| Formula | Space group | Method | Result |
|---|---|---|---|
| K3Re2OBr10 | I422 | r2SCAN+rVV10 | electrons per atom (filled shells, Br 4p) 5.4; band centre from the valence band top (filled shells, Br 4p) -2.65 eV |
| C12H10Br2N2Zn | P-1, no. 2 | r2SCAN + SOC | valence spin splitting 0.00 meV; valence spin splitting coefficient α 0.00 eV Å; conduction spin splitting 0.00 meV; conduction spin splitting coefficient α 0.00 eV Å |
| USr2N3 | Fddd, no. 70 | HSE06 | calculated least direct gap 2.19 eV |
| Rb3NaW2O8 | P-3m1 | r²SCAN | gap slope with pressure 114 meV/GPa; calculated gap slope with log volume -3.31 eV; calculated least direct gap slope with log volume -3.38 eV; hydrostatic bulk modulus 29.0 GPa |